hexagonal MoSe2(0001)/cubic CsCl(110) junction by r²SCAN+rVV10 with HSE06 band edges -> valence offset (film less substrate) 1.57 eV, conduction offset (film less substrate) -3.61 eV
tetragonal MnF2(110)/tetragonal FeF2(110) junction by r²SCAN+rVV10 -> work of separation 1.61 J/m², shortest distance across 1.98 Å, interface dipole -0.299 eV
O3Pb2 in P2_1/c, No. 14, (100) slab by r2SCAN -> surface energy 0.41 J/m²
orthorhombic V3B4(001)/cubic Cu(111) junction, coincidence cell 2 by r²SCAN+rVV10 -> work of separation 3.65 J/m², shortest distance across 2.37 Å, contact potential -0.969 eV
P6/mmm SrPd5(0001) on Fm-3m Cu(111) by r²SCAN+rVV10 -> work of separation 3.45 J/m², shortest distance across 2.40 Å, contact potential 0.188 eV
interface between Cr(110) and β-YF3-type YF3(111) by r²SCAN+rVV10 -> spacing 1.89 Å
tsumoite (BiTe) by LDA -> net magnetic moment 0.00 μB per atom
interface between Ti3Al and amorphous HfO2 by r2SCAN (remark: a learned potential made the glass; this method failed a lab check: effective work function on HfO₂) -> effective work function 3.52 eV
monoclinic GeS2(001) contacted by tetragonal NbP(001) by r²SCAN+rVV10 with HSE06 band edges (remark: this method failed a lab check: a barrier's change between two metals on one substrate) -> electron barrier 1.43 eV, hole barrier 2.03 eV
MgTa2Ni9 in P4/mmm by r2SCAN -> work of adhesion to MgO(001) by r2SCAN 0.56 J/m²
hexagonal InGaO3(10-10) contacted by tetragonal Ti5Si4(100) by r²SCAN+rVV10 with HSE06 band edges (remark: this method failed a lab check: a barrier's change between two metals on one substrate) -> electron barrier 0.166 eV, hole barrier 3.13 eV
tetragonal MnF2(110)/monoclinic HgCdO2(100) junction by r²SCAN+rVV10 -> work of separation 0.614 J/m², shortest distance across 2.08 Å, interface dipole 0.315 eV
cubic PtIn2(111)/GaSe(0001) (P6_3/mmc) junction by r²SCAN+rVV10 -> shortest distance across 3.12 Å, interface dipole 0.0640 eV
Al0.75Ga0.25Sb/InAs0.75P0.0625Sb0.1875, (001) orientation, at the in-plane lattice constant of InAs0.625Sb0.375 by HSE06 with spin–orbit coupling (remark: a layer has next to no gap) -> electron barrier from the first layer into the second -1.30 eV, hole barrier from the first layer into the second 0.106 eV, computed first layer's gap 1.22 eV, computed second layer's gap 0.0308 eV
P42/mnm TiO2(101) on Pbcn AlTaO4(001), fit 3 by r²SCAN+rVV10 -> work of separation 2.93 J/m², shortest distance across 1.88 Å, interface dipole -0.683 eV
rhombohedral CuGaO2(01-12)/orthorhombic Sr2In2O5(100) junction by r²SCAN+rVV10 with HSE06 band edges -> valence offset (film less substrate) -1.09 eV, conduction offset (film less substrate) -0.952 eV
trigonal Ge2Sb2Te5(0001)/cubic InP(111)B junction by r²SCAN+rVV10 with HSE06 band edges -> valence offset (film less substrate) 0.0686 eV, conduction offset (film less substrate) -0.980 eV
cubic CaO(100)/tetragonal CuAlTe2(110) junction by r²SCAN+rVV10 with HSE06 band edges -> valence offset (film less substrate) -1.47 eV, conduction offset (film less substrate) 1.73 eV
tetragonal ZrO2(001)/cubic BaO(100) junction by r²SCAN+rVV10 -> work of separation 0.373 J/m², shortest distance across 2.90 Å, interface dipole 0.656 eV
orthorhombic Ag2SO4(011)/rhombohedral NaHoS2(10-14) junction by r²SCAN+rVV10 -> work of separation 0.985 J/m², shortest distance across 2.20 Å, interface dipole 0.651 eV
Pm-3m Sr3SnO(100) on I-42d MgGeAs2(001), fit 2 by r²SCAN+rVV10 -> shortest distance across 1.97 Å, interface dipole -1.80 eV
Ga on AlSb(001) by r²SCAN with HSE06 band edges (remark: this method failed a lab check: a barrier's change between two contacts on one III–V crystal; this method failed a lab check: a barrier's change between two nitrides or other such compounds on Si or Ge) -> electron barrier 1.13 eV, hole barrier 0.438 eV
cubic KTaO3(110)/cubic BaSnO3(110) junction, coincidence cell 2 by r²SCAN+rVV10 with HSE06 band edges -> valence offset (film less substrate) 0.106 eV, conduction offset (film less substrate) 0.952 eV
cubic ScPt3(100)/tetragonal Ca4P2O(110) junction, coincidence cell 2 by r²SCAN+rVV10 -> shortest distance across 2.21 Å, interface dipole 3.61 eV
CdSe/Zn0.4375Cd0.1875Mg0.375Se, (001) orientation, at the in-plane lattice constant of CdS0.875Se0.125 by HSE06 with spin–orbit coupling -> electron barrier from the first layer into the second 0.749 eV, hole barrier from the first layer into the second 0.361 eV, computed first layer's gap 1.31 eV, computed second layer's gap 2.42 eV
L12 ScAl3 in Pm-3m by r²SCAN+rVV10 -> work of adhesion to Al(111) by r2SCAN+rVV10 2.42 J/m², energy of the interface with Al(111) by r2SCAN+rVV10 0.19 J/m², wetting ratio with Al(111) by r2SCAN+rVV10 1.103
Fm-3m Pb(100) on Pnma Sb2Se3(101), fit 2 by r²SCAN+rVV10 -> shortest distance across 3.06 Å, interface dipole -0.659 eV
tetragonal ThCl4(001)/orthorhombic CdP2(100) junction by r²SCAN+rVV10 -> work of separation 0.340 J/m², shortest distance across 2.81 Å, interface dipole 0.134 eV
trigonal SrZn2P2(0001)/cubic MgS(100) junction, coincidence cell 2 by r²SCAN+rVV10 with HSE06 band edges -> valence offset (film less substrate) 1.79 eV, conduction offset (film less substrate) -0.594 eV
orthorhombic MgB4(100) contacted by rhombohedral PtCoO2(0001) by r²SCAN+rVV10 with HSE06 band edges (remark: this method failed a lab check: a barrier's change between two metals on one substrate) -> electron barrier 1.08 eV, hole barrier -0.407 eV
tetragonal CuMnAs(001)/tetragonal CuInTe2(001) junction by r²SCAN+rVV10 (remark: this method failed a lab check: work of separation) -> work of separation 1.99 J/m²
trigonal CaMg2As2(0001) contacted by hexagonal NbN(10-10), coincidence cell 4 by r²SCAN+rVV10 with HSE06 band edges (remark: this method failed a lab check: a barrier's change between two metals on one substrate) -> electron barrier 1.79 eV, hole barrier 0.0482 eV